DFT results

Formula; Space group; Method; Result
TlZnLa; P6₃/mmc, hexagonal; DFT (r2SCAN); "average partial charge on lanthanum by Bader partitioning 1.44 e; average partial charge on zinc by Bader partitioning -0.29 e; average partial charge on thallium by Bader partitioning -1.15 e"
AlGa₂V₈; C2/m, monoclinic; DFT (r2SCAN); "average partial charge on vanadium by Bader partitioning 0.25 e; average partial charge on gallium by Bader partitioning -0.98 e; average partial charge on aluminum by Bader partitioning -0.07 e"
Pb₂LiIO₆; C2/m, monoclinic; DFT (r2SCAN); "average partial charge on lithium by Bader partitioning 0.92 e; average partial charge on lead by Bader partitioning 1.47 e; average partial charge on iodine by Bader partitioning 3.62 e; average partial charge on oxygen by Bader partitioning -1.25 e"
Hf3NbFe4; P4/mmm; DFT (r2SCAN); "average partial charge on hafnium by Bader partitioning 1.25 e; average partial charge on niobium by Bader partitioning 0.78 e; average partial charge on iron by Bader partitioning -1.14 e"
FeCu₆O₈; Fm3̄m, cubic; r2SCAN+U; "average partial charge on copper by Bader partitioning 1.13 e; average partial charge on iron by Bader partitioning 1.94 e; average partial charge on oxygen by Bader partitioning -1.09 e"
BiAu₂Cu₂; P4/mbm, tetragonal; DFT (r2SCAN); "average partial charge on copper by Bader partitioning 0.25 e; average partial charge on gold by Bader partitioning -0.50 e; average partial charge on bismuth by Bader partitioning 0.49 e"
GaCoFeTi; F4̄3m, cubic; DFT (r2SCAN); "average partial charge on titanium by Bader partitioning 1.36 e; average partial charge on iron by Bader partitioning -0.56 e; average partial charge on cobalt by Bader partitioning -0.78 e; average partial charge on gallium by Bader partitioning -0.01 e"
Zn₂BaRb₂S₄; C2/m, monoclinic; r2SCAN+rVV10; "average partial charge on rubidium by Bader partitioning 0.82 e; average partial charge on barium by Bader partitioning 1.45 e; average partial charge on zinc by Bader partitioning 0.88 e; average partial charge on sulfur by Bader partitioning -1.21 e"
IrNiMgSc; F4̄3m, cubic; DFT (r2SCAN); "average partial charge on scandium by Bader partitioning 1.57 e; average partial charge on magnesium by Bader partitioning 1.59 e; average partial charge on nickel by Bader partitioning -0.84 e; average partial charge on iridium by Bader partitioning -2.32 e"
Bi₂Cs₈Te; Immm, orthorhombic; r2SCAN+rVV10; "average partial charge on cesium by Bader partitioning 0.65 e; average partial charge on bismuth by Bader partitioning -1.84 e; average partial charge on tellurium by Bader partitioning -1.48 e"
Zn₄AuAg₃La₂; P4̄m2, tetragonal; DFT (r2SCAN); "average partial charge on lanthanum by Bader partitioning 1.58 e; average partial charge on silver by Bader partitioning -0.70 e; average partial charge on gold by Bader partitioning -1.04 e; average partial charge on zinc by Bader partitioning 0.00 e"
Zn₃CuPt₂; P3̄m1, trigonal; DFT (r2SCAN); "average partial charge on platinum by Bader partitioning -0.89 e; average partial charge on copper by Bader partitioning 0.12 e; average partial charge on zinc by Bader partitioning 0.55 e"
C₈H₄CuN₂O₄; Pnma, orthorhombic; r2SCAN+rVV10; "average partial charge on copper by Bader partitioning 1.17 e; average partial charge on carbon by Bader partitioning 0.73 e; average partial charge on oxygen by Bader partitioning -1.23 e; average partial charge on nitrogen by Bader partitioning -1.30 e; average partial charge on hydrogen by Bader partitioning 0.14 e"
Pd₃SrSi; Imma, orthorhombic; DFT (r2SCAN); "average partial charge on strontium by Bader partitioning 1.45 e; average partial charge on palladium by Bader partitioning -0.68 e; average partial charge on silicon by Bader partitioning 0.59 e"
RhRuVGe; I4̄m2, tetragonal; DFT (r2SCAN); "average partial charge on vanadium by Bader partitioning 1.20 e; average partial charge on ruthenium by Bader partitioning -0.60 e; average partial charge on rhodium by Bader partitioning -0.70 e; average partial charge on germanium by Bader partitioning 0.10 e"
ZnAuCu₂Y₄; R3̄m, rhombohedral; DFT (r2SCAN); "average partial charge on yttrium by Bader partitioning 1.56 e; average partial charge on copper by Bader partitioning -1.39 e; average partial charge on gold by Bader partitioning -2.08 e; average partial charge on zinc by Bader partitioning -1.39 e"
Mn₃LiSe₂S₄; P3̄m1, trigonal; r2SCAN+rVV10; "average partial charge on lithium by Bader partitioning 0.89 e; average partial charge on manganese by Bader partitioning 1.27 e; average partial charge on selenium by Bader partitioning -0.54 e; average partial charge on sulfur by Bader partitioning -0.91 e"
K₃AsF₆Cl₂; C2/m, monoclinic; DFT (r2SCAN); "average partial charge on potassium by Bader partitioning 0.88 e; average partial charge on arsenic by Bader partitioning 3.26 e; average partial charge on chlorine by Bader partitioning -0.84 e; average partial charge on fluorine by Bader partitioning -0.71 e"
CoKO₂; P4/nmm, tetragonal; r2SCAN+U; "average partial charge on potassium by Bader partitioning 0.83 e; average partial charge on cobalt by Bader partitioning 1.58 e; average partial charge on oxygen by Bader partitioning -1.21 e"
Au₂AgMg; Fm3̄m, cubic; DFT (r2SCAN); "average partial charge on magnesium by Bader partitioning 1.64 e; average partial charge on silver by Bader partitioning 0.09 e; average partial charge on gold by Bader partitioning -0.86 e"
Nb2PdSe4S2; C2/m; r2SCAN+rVV10; "average partial charge on palladium by Bader partitioning 0.11 e; average partial charge on niobium by Bader partitioning 1.79 e; average partial charge on selenium by Bader partitioning -0.52 e; average partial charge on sulfur by Bader partitioning -0.81 e"
Cu₃Ge; I4/mmm, tetragonal; DFT (r2SCAN); "average partial charge on copper by Bader partitioning 0.04 e; average partial charge on germanium by Bader partitioning -0.11 e"
PtYSi₃; P2/m, monoclinic; DFT (r2SCAN); "average partial charge on yttrium by Bader partitioning 1.73 e; average partial charge on platinum by Bader partitioning -2.21 e; average partial charge on silicon by Bader partitioning 0.16 e"
AgRu₅Sc₆; Immm, orthorhombic; DFT (r2SCAN); "average partial charge on scandium by Bader partitioning 1.49 e; average partial charge on ruthenium by Bader partitioning -1.57 e; average partial charge on silver by Bader partitioning -1.11 e"